Simulation summary

We ran r2SCAN+SOC on CsTiTe₂ [C2/c] (remark: doubtful) and found that its electron effective mass is 1.76 mₑ.

We ran DFT (r2SCAN) on MgLi₂SiS₄ [I4̄2m] and found that its electron effective mass is 0.55 mₑ.

We ran DFT (PBEsol) on K₂In₂IBr₅ [P1] (remark: doubtful) and found that its electron effective mass is 0.38 mₑ.

When BeZn₂SeTe₂ [P3m1] is calculated with DFT (PBEsol), the electron effective mass is 0.12 mₑ.